Computed values

r2SCAN on HSE06 geometries gives K on Zn's site in zincite (ZnO) (charge 0, spin 1/2, about Cs symmetry, nucleus: Zn with 4 O at 1.96 to 1.99 Å, 3.34 Å from the atom with the most spin, mean of 2 alike) (remark: the sign means little, as η is near 1) a C_Q(⁶⁷Zn) of 3.52 MHz.